1. isolated neutral Tc–Ba diatomic system, lowest-energy spin-unrestricted solution found: scalar-relativistic r2SCAN excess of α over β electrons at an interatomic distance of 0.35 Å 1, excess of α over β electrons at an interatomic distance of 0.4 Å 1, excess of α over β electrons at an interatomic distance of 0.45 Å 1, excess of α over β electrons at an interatomic distance of 0.5 Å 1, excess of α over β electrons at an interatomic distance of 0.6 Å 3, excess of α over β electrons at an interatomic distance of 0.7 Å 1
2. polar orthorhombic (Pca21) ZrO2 with Sc on 6.25% of the cation sites and compensating vacancies on 1.56% of the O sites, (111) film at +1% biaxial strain, one quasi-random Zr30Sc2O63 cell, lowest unconstrained path found for polarization reversal in 32 formula units: HSE06 on r2SCAN+rVV10 geometries (remark: not checked against measurements) transition-state energy for polarization switching, relative to the initial polar state 27.1 meV per formula unit